Q: What does PBE+D3 give for monoclinic In5AlAsNSb4 [Pm, no. 6]?
A: The formation energy referenced to the Pm phases of In5AlAs2Sb4 and In5AlN2Sb4 is 17.34 meV per atom.